r2SCAN+rVV10 run on Cd14GeTe16 (#1) finished: magnetic moment = 0.00 Bohr magnetons per atom
DFT-r2SCAN run on Ti4CsO8 (#12) finished: cell volume per atom = 15.1 Å³/atom
derived from a search for surface states (r2SCAN+rVV10) run on PbBaS2 (#166) (remark: may differ on a face or cut of like energy) finished: semi-local surface gap normalised to the bulk value, E_g,surf/E_g,bulk = 100 %
DFT-r2SCAN run on Sc2Rh3Pb2 (P4/mmm) finished: ρ = 9.75 g/cm^3, atomization energy per atom = 4.93 eV per atom, N(E_F) = 0.329 per eV per atom
DFT-r2SCAN run on IrLaO3 (#62), (121) surface plane finished: surface formation energy = 1.55 J/m^2
DFT-r2SCAN run on Y2Al2C3 (R-3m) finished: bulk modulus = 144 GPa
DFT-r2SCAN run on GaEu3O (#63) finished: magnetic moment = 0.00 Bohr magnetons per atom
DFT-r2SCAN run on InAuS2 (#166) finished: cell volume per atom = 19.6 Å³/atom
HSE06+D3 run on CdHgSO3F4 (#4) finished: theoretical VBM–CBM gap = 2.70 eV
DD-r2SCANH with spin-orbit coupling run on AlZnSbTe (#9) finished: theoretical VBM–CBM gap = 2.06 eV
DFT-r2SCAN run on Dy4O5S (P-3m1) finished: high-frequency relative permittivity used in polaron modelling = 4.52, static dielectric constant used in the polaron calculation = 16.2, average energy of the polar LO modes = 60 meV
the study of adsorption in BEEF-vdW (on RPBE's structures) run on InIrSm (#189), (11-21) surface plane finished: BEEF-vdW ensemble uncertainty in the C adsorption energy = 0.40 eV